Calculated properties

[ωB97M-V/C-PCM//B3LYP-D4] the aqueous cleavage of the Si-N bond of Si(OH)3-NH2 (a cluster model of silicon nitride) by F⁻ with NH4⁺, 3 further explicit waters, etchant at 1 mol/L, its parts already together, associative path (remark: this method missed its lab check): Gibbs free energy of the reactant complex relative to the separated reactants at 25 °C = 24.9 kJ/mol, ΔG‡(TS1) vs. separated reactants (Si–F formation + H transfer, 25 °C) = 50.5 kJ/mol, Gibbs free energy of the intermediate (adduct) relative to the separated reactants at 25 °C = -14.4 kJ/mol, ΔG‡(TS2) with respect to the separated reactants for Si–N bond scission at 25 °C = -10.2 kJ/mol, G(product complex) − G(separated reactants) at 25 °C = -17.7 kJ/mol
[DFT (PBEsol)] Li and Y co-doped wurtzite ZnO (16.7% and 16.7% of cation sites, respectively), stress-free, one quasi-random Zn32Li8Y8O48 cell (remark: the same calculation in r2SCAN+rVV10 missed its lab check): ε_∞,⊥ = 4.33, ion-clamped dielectric constant parallel to c = 4.41
[LDA + Landauer transport] Ti substituting for Ni at the Σ5 (310)[001] symmetric tilt grain boundary in CsCl-type NiAl, 1.29 solute atoms per nm² (remark: the same calculation in r2SCAN missed its lab check on pure metals' clean boundaries; what a magnetic solute adds depends strongly on the functional; the functionals differ on the solute's moment; may not be converged; its magnetic state is unsure): RA of the spin-up channel alone = 1.90 fΩ m², specific resistance, ↓ spin channel only = 1.90 fΩ m²
[HSE06 on r2SCAN+rVV10 geometries] La-doped layered hexagonal GaN (8.33% of cation sites, layers held flat), clamped to the wurtzite phase's (0001) plane at -2% biaxial strain, one quasi-random Ga44La4N48 cell (remark: this method missed its lab check): calculated band gap (counting any defect levels) = 2.26 eV
[r2SCAN+rVV10] substrate-free ZrO2 film with a thickness of 8 cation layers, cut parallel to the (011) plane of the polar Pca21 crystal, polar axis c, with 1 × (F⁻ added on the positive face and O replaced by F on the negative face) per 38 Å² cell (remark: not checked against measurements; the k-mesh can miss a band edge): depth of the bulk conduction band minimum below the vacuum level of the positive polar face = 4.11 eV, bulk-based EA of the negatively polarized surface = 2.15 eV
[binary-encounter-Bethe (BEB) theory on Hartree-Fock orbitals with an ωB97M-V threshold] gaseous Ni(CO)2(NMe3), name: dicarbonyl(trimethylamine)nickel (remark: not checked against measurements; its ionization threshold is unsure; Hartree-Fock's electronic state may differ from DFT's): σ_ion (total, electron impact, 8 eV) = 0.127 Å², σ_ion (total, electron impact, 10 eV) = 0.345 Å², σ_ion (total, electron impact, 12 eV) = 0.680 Å², σ_ion (total, electron impact, 15 eV) = 1.47 Å², σ_ion (total, electron impact, 20 eV) = 4.42 Å², σ_ion (total, electron impact, 30 eV) = 10.1 Å²
[HISS] Ga dangling bond (backed by three N) with added O near the interface of SiO2 on the polar faces of GaN, 0.6 Å into the GaN from interface 1, the Ga face, (0001), of GaN against SiO2 (remark: one site in one model; a lower structure may be missing; the passivant also bonds to other atoms; a nearby site is lower; a lower state of another sort isn't counted; the same calculation in HSE06 missed its lab check): trap energy E_T − E_V for the +1/-1 transition, with respect to the GaN valence band = 1.39 eV
[r2SCAN on r2SCAN+rVV10 geometries] bare Mo(110) surface, surface Mo atom (bonded to 10 Mo, and to Hf of the adsorbate; level with the adsorbate-free surface's top heavy atom) beside the adsorbed product of the step Hf(NMe2)4 → Hf(NMe2)3* + NMe2*, coverage 0.89 per nm² (remark: the product may have lower forms): ground-state Bader charge of Mo = -0.27 e, final-state Bader charge of Mo, including the core-hole charge = -0.73 e
[transition-state theory on r2SCAN+rVV10] amorphous SiO2 network averaging 1/6 OH group per Si atom (model stoichiometry Si36O75H6), reaction Si-OH + H2 → Si-H + H2O of one molecule with one Si-OH bond, at one 1.62 Å bond picked for a low transition state, with the attacked Si bonded to 4 O, and the leaving O to 1 H and 1 Si at an angle of 114° to the bond (remark: not checked against measurements; the glass is a bond-switching model; may be several orders of magnitude too high; the highest of 2 saddles; no tunnelling or back reaction): intrinsic rate constant at 25 °C with the molecule in place at the bond (log10 of the value in s⁻¹) = -29.4, log10 of the rate in s⁻¹, normalized per bond, at the equilibrium gas loading for 1 bar and 25 °C = -31.8
[DFT (r2SCAN)] amorphous In-Ga-Zn-O (In:Ga:Zn = 5:1:3), In atom (bonded to 6 O; 3.91 Å from the defect) at an O vacancy holding one H (charge -1; as H on metal; the missing O was bonded to 2 In, 1 Ga and 1 Zn; nearest metals Ga at 2.0 Å, In at 2.2 Å, In at 2.2 Å, Zn at 2.3 Å and In at 3.4 Å) (remark: such values missed their lab check, which had only other elements; a learned potential made the glass; it may ionize in a larger cell; metals trap two of the electrons, and in HSE06 such forms are almost never as stable as charge +1): ¹¹⁵In NMR quadrupolar coupling parameter C_Q = -87 MHz, EFG asymmetry parameter η = 0.05
[harmonic transition-state theory on RPBE//rev-vdW-DF2] C6* (chain) → CCCC* + C2* on Si-terminated TaSi2(10-12), chain-C6: a chain of bare carbon atoms: log10(k_f/s⁻¹) at 200 °C = 0.1, log10(k_f/s⁻¹) at 300 °C = 2.5, log10(k_f/s⁻¹) at 400 °C = 4.2, log10 k_b (s⁻¹ per site, unit coverages) at 300 °C = 2.2
[r2SCAN+rVV10] a free-standing (001) film of 3 cation layers cut from polar orthorhombic (Pca21) Hf0.5Zr0.5O2, polar axis c, Hf and Zr in alternate planes, bare (remark: not checked against measurements): energy of the uncleaved crystal above the bulk monoclinic phase (space group P21/c) = 39.3 meV per cation